Calculated properties

| Crystal | Functional | GB segregation energy E_seg per defect [eV] | γ_GB [J m-2] | GB expansion e_GB [Å] | Resistance-area product [fΩ m²] |
|---|---|---|---|---|---|
| (11-21) grain boundary in ruthenium doped interstitially with oxygen at position 3 | r2SCAN meta-GGA | -0.87 | 0.355 | 0.446 | 0.7608 |